First-principles data

compound; symmetry; system; theory; electronic density of states near the Fermi level (within about 0.2 eV) [states/eV per atom]; mean carrier speed at the Fermi energy [10⁵ m/s]
Mo; Im-3m; at 5 GPa; GGA-PBE; 0.615; 8.002